DFT results

Task: estimate the DFT-LDA result for a substitutional Al impurity at the Ge site (site 1 of 13) in ordered Sn0.5Ge6.5C (#8) (1 out of 39).
Answer: energy of substitution 0.15 eV

Task: estimate the MACE-MPA-0 (machine-learned potential) result for a neutral Rb vacancy in RbFeSe2 (C2/c) (32-atom cell, from the pure elements).
Answer: ΔEf 2.23 eV

Q: What does DFT-LDA give for Bi substituting for P in ZnSiPAs (I212121) (1 in 8) (remark: doubtful: it includes the strain energy of another functional's geometry)?
A: The energy of substitution is 1.65 eV.

Task: estimate the HSE03 result for a neutral vacant P site (4-fold site) in MnNi4P3Y2 (#115) (calculated in a cell of 40 atoms).
Answer: net μ_spin per cell 17.14 Bohr magnetons and max. atomic spin moment ms 4.063 Bohr magnetons

Q: What does HSE06 hybrid DFT give for a substitutional Ge impurity at the Al site (next to 2 P and 2 Sb) in Al2Ga4P3Sb3 (#8) (1 out of 6)?
A: The calculated maximum bandgap in the neighbourhood of the Fermi energy is 0.271 eV and the calculated E_LUMO − E_HOMO is 0.000 eV.

Q: What does HSE06 hybrid DFT give for Co3Pt (I4/mmm) (remark: doubtful: the cells may be in different spin or electronic states, so their differences needn't come from the stated change)?
A: The DOS near EF (about ±0.4 eV) is 0.334 states/eV per atom, the spin polarization P close to the Fermi level is -46.54 % and the max. atomic spin moment ms is 2.226 Bohr magnetons.

Task: estimate the TM result for BaFGaSb (#129) (remark: doubtful: it includes the strain energy of another functional's geometry).
Answer: heat of formation -1.82 eV atom⁻¹

Q: What does r2SCAN meta-GGA give for a substitutional Sb impurity at the Al site in C16 Al2Cu (dopant: Sb, 6.25%)?
A: The unit-cell parameter a is 6.028 Å, the c is 4.893 Å, the average bond length at the dopant site (15 nearest neighbors) is 3.004 Å and the volumetric strain based on volume per atom is 2.893 %.

Q: What does r2SCAN meta-GGA give for Cd4SeTe6Zn3 (#160)?
A: The calculated maximum bandgap in the neighbourhood of the Fermi energy is 0.993 eV and the calculated E_LUMO − E_HOMO is 0.993 eV.

Q: What does DFT-LDA give for neutral Sb on the Se site (site 2 of 2) in La4SbSe2Sn (#10) (vs. pure elements, 32 atoms/cell) (remark: doubtful: it includes the strain energy of another functional's geometry)?
A: The ΔEf is 1.29 eV.

Task: estimate the vdW-DF3-opt1 result for the (101) surface of Nb4Ir5Zn (P4/mmm) (8.5 Å film).
Answer: work function φ 4.46 eV

Q: What does PBEsol+D3(BJ) give for the (010) surface plane of silver(I) selenide (Ag2Se) (#62) (7.2 Å thick)?
A: The work function φ is 4.84 eV.

Q: What does r2SCAN meta-GGA give for Al16Ru7Ti6 (#225)?
A: The DOS near EF (about ±0.4 eV) is 0.703 states/eV per atom.

Task: estimate the HSE06 hybrid DFT result for ErGe2Ni2 (#139).
Answer: net magnetization 0.62 μ_B/atom

Task: estimate the r2SCAN meta-GGA result for Au3Cu2Zn3 (#189).
Answer: unit-cell parameter a 7.009 Å, c 2.872 Å, mass per unit volume 12.42 g/cm^3, avg. NN distance rNN 2.582 Å and smallest interatomic separation 2.528 Å

Q: What does PET-OMat-S (machine-learned potential) give for AuMg4PdPt2 (#166)?
A: The mean atomic volume is 16.4 Å³/atom.

Q: What does r2SCAN meta-GGA give for a neutral native P interstitial in Au4FrKP2 (#119) (calculated in a cell of 32 atoms)?
A: The greatest distance moved by any host atom is 0.445 Å.

Q: What does r2SCAN meta-GGA give for a substitutional S impurity at the P site (site 1 of 3) in AsIn3P2 (#1) (1 out of 12)?
A: The calculated maximum bandgap in the neighbourhood of the Fermi energy is 0.583 eV and the calculated E_LUMO − E_HOMO is 0.000 eV.

Task: estimate the PET-OMAD-S (machine-learned potential) result for a substitutional Zr impurity at the Hf site in Hf3N (#167) (1 out of 24).
Answer: energy of substitution 0.00 eV

Task: estimate the r2SCAN meta-GGA result for a substitutional C impurity at the B site (site 3 of 4) in B4Co2FeNi (#6) (1 out of 16).
Answer: unit-cell parameter a 3.879 Å, b-axis lattice constant 3.012 Å, c 5.222 Å, average bond length at the dopant site (9 nearest neighbors) 2.028 Å and volumetric strain based on volume per atom -0.074 %

Q: What does DFT (PBEsol) give for Al4AuPdY2 (#38)?
A: The DOS near EF (about ±0.2 eV) is 0.259 states/eV per atom, the GH is 63.40 GPa, the polycrystalline Young's modulus (Hill) is 158.1 GPa, the ν_VRH is 0.247, the polycrystalline longitudinal sound velocity is 5.375 km/s and the polycrystalline transverse sound velocity is 3.117 km/s.

Task: estimate the HISS result for the (10-10) surface plane of Bi2La6Zn (#189) (15.0 Å thick).
Answer: calculated electronic band gap 0.00 eV

Task: estimate the DFT (PBEsol) result for Hf substituting for In in zinc-blende InAs (F-43m) (1 in 27).
Answer: calculated E_LUMO − E_HOMO 0.000 eV

Q: What does DFT-LDA give for the (001) surface plane of Nb2W (#139) (9.7 Å thick) (remark: doubtful: it includes the strain energy of another functional's geometry)?
A: The surface formation energy is 2.96 J m⁻².

Task: estimate the HISS result for the (11-20) surface plane of Ba2S3Y (#164) (12.5 Å thick).
Answer: work function φ 1.73 eV

Q: What does mBEEF give for Zn substituting for In (site 2 of 5) in NiAg8In5 (Amm2) (20% Zn)?
A: The DOS near EF (about ±0.4 eV) is 0.319 states/eV per atom.

Task: estimate the r²SCAN+SOC result for neutral La on the Ba site in Ba3La3MgSe8 (#166) (calculated in a cell of 30 atoms).
Answer: DOS near EF (about ±0.4 eV) 0.277 states/eV per atom

Task: estimate the rVV10 result for a substitutional Pt impurity at the Ti site in ordered Zr0.5Ti0.5Se2 (#10) (1 out of 4).
Answer: energy of substitution 2.68 eV

Task: estimate the DFT (PBEsol) result for a neutral O interstitial in TaSn3SSe7 (Pm) (24-atom cell, from the pure elements) (remark: doubtful: it includes the strain energy of another functional's geometry).
Answer: ΔEf -1.24 eV

Task: estimate the r²SCANh result for neutral H in an interstitial position in F6MoNi (#148) (calculated in a cell of 32 atoms).
Answer: calculated maximum bandgap in the neighbourhood of the Fermi energy 0.928 eV, calculated E_LUMO − E_HOMO 0.000 eV, net μ_spin per cell 1 Bohr magnetons and max. atomic spin moment ms 2.147 Bohr magnetons

Q: What does r2SCAN meta-GGA give for Ge5SiZr6 (#5)?
A: The heat of formation is -0.88 eV atom⁻¹.

Task: estimate the HSE06 hybrid DFT result for CdPb3S4 (#221) (remark: doubtful: it includes the strain energy of another functional's geometry).
Answer: E_mix (ref. PbS and CdS, both Fm-3m) 55.66 meV atom⁻¹